First-principles data

* strontium palladium germanide (Sr3Pd2Ge4), thin (110)-oriented layer, approximately 8 Å thick, indexed in the ordered unit cell, with Ni on the outermost Pd sites: optB88-vdW vacuum work function 3.5 eV